DFT results

SevenNet-l3i5 (machine-learned potential) run on tetragonal Ca₂OTe [I-42d] finished: mean atomic volume = 25 Å³ per atom
PBEsol run on tetragonal Sr₂CaInN₃ [P4/mmm] finished: mean atomic volume = 19 Å³ per atom
PET-OMAD-S (machine-learned potential) run on rhombohedral MgZn₄S₄Se [R3m] finished: lowest optical phonon frequency at Γ (imaginary shown as negative) = 40.57 cm⁻¹, average lattice thermal conductivity at room temperature = 12.69 W/mK, lattice thermal conductivity perpendicular to the c axis at room temperature = 14.41 W/mK, κph ∥ c at room temperature = 9.239 W/mK, average κL at room temperature (isotopically pure) = 13.52 W/mK
r2SCAN+D4 run on monoclinic silicon dioxide [Cc] finished: static dielectric constant ε0 = 4 [lab value: SiO2 (amorphous): static permittivity 3.75 (300 K)]